DFT results

compound & symmetry & method & remark & energy of mixing from Co3AgCu3 and Co3AlCu3 in the R3m structure [meV/atom] \\
\hline
AgAlCo$_6$Cu$_6$ & #6 & DFT-r2SCAN & doubtful: it includes the strain energy of another functional's geometry & -24.69 \\